{"compound": "Ta2AsPO10", "space_group": "C2", "method": "r2SCAN", "mean P–neighbor distance (4 nearest neighbors) [Å]": 1.531, "mean As–neighbor distance (4 nearest neighbors) [Å]": 1.682}
{"compound": "InGaO3", "space_group": "P63/mmc", "system": "neutral F interstitial, 30-atom cell, from the pure elements", "method": "SevenNet-0 (machine-learned potential)", "ΔEf [eV]": -0.3}